{"compound": "Si-terminated fluorite CoSi2(111) roughened by 0.25 monolayer of its own atoms on random lattice sites", "system": "mean of 2 samples, cut with its top layer 0.77 Å above the next (Co) layer, 147 Å² surface cell", "method": "r2SCAN meta-GGA", "remark": "not checked against measurements", "fraction of reflected electrons that keep their in-plane wavevector": 0.32, "fraction of electrons reflected into another band": 0.54}